Formula; Space group; System; Method; Result
Fe2Cl5; C2/m; -; r2SCAN+rVV10; formation enthalpy -1.13 eV per atom
SrHgF4; Pmc21; -; r2SCAN+rVV10; net spin moment 0.00 μB/atom
tetragonal NaBH4; P4_2/nmc; -; DFT-HSE06; net spin moment 0.00 μB/atom
Lu2Hf5O13; P1; -; DFT-PBE; formation enthalpy -3.47 eV per atom
CuSi4P3; Cm; -; DFT-r2SCAN; formation enthalpy -0.18 eV per atom
K3Ti2F9; P321; -; r2SCAN+U; "crystallographic density Dx 2.91 g/cc; energy relative to the most stable decomposition products 54 meV/atom"
Hf6Zr2Co; Amm2; -; DFT-r2SCAN; formation enthalpy 0.04 eV per atom
CsLuTiO4; P4/nmm; -; DFT-HSE06; calculated band gap 3.37 eV
Tl6VI8; I4/mmm; double counting: following, kelvin: 600; PBEsol+DMFT at 600 K; magnetic-ion contribution to the states at the poorer edge of that gap 39 %
BaLaO2Br; I41/amd; -; r2SCAN+D3; net spin moment 0.00 μB/atom
Gd2AuGe; Amm2; -; DFT-r2SCAN; atomic volume 24.4 Å³/atom
Zn2NiAl3O8; R3m; -; r2SCAN+U; atomic volume 9.7 Å³/atom
γ-CsSnBr3; -; -; r2SCAN+rVV10; "crystallographic density Dx 4.33 g/cc; energy relative to the most stable decomposition products 1 meV/atom; atomisation energy per atom 3.09 eV per atom"
LuCu5S4; C2/m; no spin; DFT-PBE; atomic volume 17.6 Å³/atom
VOF; Pna21; -; r2SCAN+rVV10; net spin moment 0.67 μB/atom
CsTcBr3; Pm-3m; -; DFT-HSE06; "maximum local moment m_max 3.83 Bohr magnetons; volume magnetization μ0M 0.00 T; energy advantage of parallel spin alignment over the best alternative arrangement -217 meV per magnetic atom"
CoPd12B6; R-3; -; DFT-r2SCAN; atomic volume 12.8 Å³/atom
EuBeSiO4; I-4; -; HISS; "calculated bandgap energy Eg from HISS 3.95 eV; calculated excess of the smallest direct bandgap over the fundamental bandgap at the HISS level 0.06 eV"
SiHBr3·H2O; P1; -; rVV10; net spin moment 0.00 μB/atom
Cs5Cd2F9; I4/mmm; -; DFT-HSE06; calculated band gap 6.14 eV
MgZr3H8; Pm-3m; -; DFT-r2SCAN; formation enthalpy -0.54 eV per atom
Ag3Au3Sb2S6; P1; -; DFT-HSE06; calculated band gap 1.61 eV
Fe2Co3; Pnma; -; DFT-PBE; atomic volume 11.4 Å³/atom
BrCl3O; P2_1; -; rev-vdW-DF2; "crystallographic density Dx 2.54 g/cc; energy relative to the most stable decomposition products 149 meV/atom"